DFT results

Within DFT (PBEsol), ordered In0.8Al0.2P0.8Sb0.2 in No. 160 (+0.5% uniaxial strain parallel to [0001]) is found to have an energy difference ΔE with respect to the unstrained lattice of 0.203 meV/atom and a uniaxial normal stress (compression negative) of 0.514 GPa.

Ta2O5 in C2/m (+2.4% uniaxial strain along [100]) was studied in DFT (PBEsol), where its energy difference ΔE with respect to the unstrained lattice equals 0.720 meV/atom and its uniaxial normal stress (compression negative) equals 0.815 GPa.

Ge2N2O in No. 44 (ε_biax = +1% in the (100) plane) was studied in MACE-MPA-0 (machine-learned potential), where its energy difference ΔE with respect to the unstrained lattice equals 1.432 meV/atom and its mean biaxial stress (tension positive) equals 1.587 GPa.

Within SevenNet-0 (machine-learned potential), Ag9Cu3Sn4 in No. 6 (ε_biax = -3% in the (010) plane) is found to have an energy difference ΔE with respect to the unstrained lattice of 7.097 meV/atom and a mean biaxial stress (tension positive) of -2.253 GPa.

Within r2SCAN meta-GGA, ordered HgS0.25Se0.25Te0.5 in No. 82 (+2.4% equibiaxial strain in (100), other strain components zero) is found to have an energy difference ΔE with respect to the unstrained lattice of 10.16 meV/atom and a mean biaxial stress (tension positive) of 2.081 GPa.

Within PET-OMAD-S+D3(BJ) (machine-learned potential), KInS2 in No. 33 (ε_biax = +2% in the (100) plane) is found to have an energy difference ΔE with respect to the unstrained lattice of 4.378 meV/atom and a mean biaxial stress (tension positive) of 1.296 GPa.

Within r2SCAN meta-GGA, a 2D slab of NbSe2Cl2 (uniaxially strained in-plane by +1%, normal to a shortest lattice vector) is found to have an energy difference ΔE with respect to the unstrained lattice of 0.536 meV/atom and a uniaxial stress (tension positive) of 0.558 N/m.

SrAg2SnS3Se in P1 (+0.75% uniaxial strain along [010]) was studied in optPBE-vdW, where its energy difference ΔE with respect to the unstrained lattice equals 0.084 meV/atom and its uniaxial normal stress (compression negative) equals 0.186 GPa.

Within MACE-MPA-0 (machine-learned potential), Sn5Si3 in P-4m2 (+2.25% shear strain between [110] and [001]) is found to have an energy difference ΔE with respect to the unstrained lattice of 0.878 meV/atom and a shear stress of 0.437 GPa.

RuNi4Al5 in No. 123 (+0.75% uniaxial strain parallel to [001]) was studied in SevenNet-l3i5 (machine-learned potential), where its energy difference ΔE with respect to the unstrained lattice equals 0.201 meV/atom and its uniaxial normal stress (compression negative) equals 0.684 GPa.

Within PET-MAD-S 1.6 (machine-learned potential), dhcp aluminium (ε_biax = +0.75% in the (0001) plane) is found to have an energy difference ΔE with respect to the unstrained lattice of 0.833 meV/atom and a mean biaxial stress (tension positive) of 1.101 GPa.

Within DFT-LDA, monoclinic Ba2BiTaO6 (+1.5% uniaxial strain parallel to [001]) is found to have an energy difference ΔE with respect to the unstrained lattice of 1.926 meV/atom and a uniaxial normal stress (compression negative) of 2.723 GPa.

Au2AgIn2Sn in R3m (-3.6% biaxial strain in the (0001) plane) was studied in DFT (PBEsol) (remark: doubtful), where its energy difference ΔE with respect to the unstrained lattice equals 14.94 meV/atom.

Sn4Ge2Se3Te3 in No. 10 (ε_biax = +1% in the (001) plane) was studied in DFT (PBEsol), where its energy difference ΔE with respect to the unstrained lattice equals 1.231 meV/atom and its mean biaxial stress (tension positive) equals 0.769 GPa.

Pb6S5Se in No. 12 (+1.6% uniaxial strain parallel to [100]) was studied in SevenNet-l3i5 (machine-learned potential), where its energy difference ΔE with respect to the unstrained lattice equals 1.094 meV/atom and its uniaxial normal stress (compression negative) equals 0.796 GPa.

Within PET-OMat-S (machine-learned potential), Fe3CoPd2Ni6 in No. 99 (+1.5% equibiaxial strain in (110), other strain components zero) is found to have an energy difference ΔE with respect to the unstrained lattice of 6.594 meV/atom and a mean biaxial stress (tension positive) of 5.857 GPa.

SnO2 (tin(IV) oxide) in No. 87 (+3.38% shear deformation between [100] and [001]) was studied in r2SCAN meta-GGA, where its energy difference ΔE with respect to the unstrained lattice equals 3.460 meV/atom and its shear stress equals 2.147 GPa.

PbBi2Te2Se2 in No. 10 (+3% uniaxial strain parallel to [100]) was studied in rev-vdW-DF2, where its energy difference ΔE with respect to the unstrained lattice equals 4.034 meV/atom and its uniaxial normal stress (compression negative) equals 1.368 GPa.

CaOF in No. 12 (+3.6% equibiaxial strain in (001), other strain components zero) was studied in HSE06 hybrid DFT (remark: doubtful: two programs disagree under PBEsol), where its energy difference ΔE with respect to the unstrained lattice equals 19.77 meV/atom.

Within r2SCAN meta-GGA, Pb4SnS3Se2 in I4/mmm (+3.6% biaxial strain in the (110) plane) is found to have an energy difference ΔE with respect to the unstrained lattice of 25.96 meV/atom and a mean biaxial stress (tension positive) of 3.600 GPa.

Within BKS (force field), moganite (silicon(IV) oxide) in No. 15 (ε_biax = +0.8% in the (010) plane) (remark: doubtful) is found to have an energy difference ΔE with respect to the unstrained lattice of 0.956 meV/atom and a mean biaxial stress (tension positive) of 1.590 GPa.

Within r2SCAN meta-GGA, alpha-diboron trioxide in No. 152 (-1.5% uniaxial strain parallel to [0001]) is found to have an energy difference ΔE with respect to the unstrained lattice of 0.703 meV/atom and a uniaxial normal stress (compression negative) of -1.002 GPa.

Ag2VPO6 in No. 12 (ε_biax = -1% in the (100) plane) was studied in r2SCAN meta-GGA, where its energy difference ΔE with respect to the unstrained lattice equals 1.815 meV/atom and its mean biaxial stress (tension positive) equals -2.016 GPa.

CrCo7 in No. 123 (+3% equibiaxial strain in (001), other strain components zero) was studied in MACE-MPA-0 (machine-learned potential), where its energy difference ΔE with respect to the unstrained lattice equals 23.72 meV/atom and its mean biaxial stress (tension positive) equals 10.63 GPa.

Within PET-MAD-S 1.6 (machine-learned potential), LiMgIr4Sn4 in No. 25 (ε_biax = +1.5% in the (001) plane) is found to have an energy difference ΔE with respect to the unstrained lattice of 4.776 meV/atom and a mean biaxial stress (tension positive) of 2.693 GPa.

Within r2SCAN meta-GGA, Cu2HgSiSeTe3 in No. 8 (ε_biax = +2% in the (100) plane) is found to have an energy difference ΔE with respect to the unstrained lattice of 7.162 meV/atom and a mean biaxial stress (tension positive) of 2.174 GPa.

Within PET-MAD-S 1.6 (machine-learned potential), Ir7Sn in No. 225 (+1.6% uniaxial strain parallel to [110]) is found to have an energy difference ΔE with respect to the unstrained lattice of 4.652 meV/atom and a uniaxial normal stress (compression negative) of 6.101 GPa.

rhombohedral germanium(II) telluride (+1.5% shear deformation between [1-100] and [11-20]) was studied in r2SCAN meta-GGA, where its energy difference ΔE with respect to the unstrained lattice equals 0.727 meV/atom and its shear stress equals 0.557 GPa.

ZrPt6Ag in No. 123 (ε_biax = +1.2% in the (001) plane) was studied in EAM (force field), where its energy difference ΔE with respect to the unstrained lattice equals 1.260 meV/atom and its mean biaxial stress (tension positive) equals 0.984 GPa.

Within bond-order (force field), CdZnTe2 in R3m (-3% biaxial strain in the (0001) plane) is found to have an energy difference ΔE with respect to the unstrained lattice of 12.01 meV/atom and a mean biaxial stress (tension positive) of -2.246 GPa.

InYAl2N4 in No. 156 (ε_biax = -1.5% in the (0001) plane) was studied in DFT (PBEsol), where its energy difference ΔE with respect to the unstrained lattice equals 4.882 meV/atom and its mean biaxial stress (tension positive) equals -3.848 GPa.

tetrataenite (NiFe) (+3.38% shear deformation between [100] and [001]) was studied in EAM (force field), where its energy difference ΔE with respect to the unstrained lattice equals 12.18 meV/atom and its shear stress equals 11.14 GPa.